Simulation summary

Compound  Space group  System  Theory  Result
TiMnIrZn  F-43m  (110) facet, t_film = 4.2 Å  PBEsol+DMFT  highest long-lived on-site d-electron moment in the paramagnetic (PM) phase 3.485 μB; largest instantaneous d-shell magnetic moment 3.632 μB
Fe5Co7Pt2  C2/m  neutral Co antisite on the Fe site (next to 8 Co), simulation box of 28 atoms  r²SCAN  mean density of states in a window of roughly ±0.4 eV centred on E_F 0.635 states/eV per atom; electron spin polarization in an energy window around E_F -58.30 %; net spin magnetic moment per cell 56.21 μB; highest spin moment of any atom 3.083 μB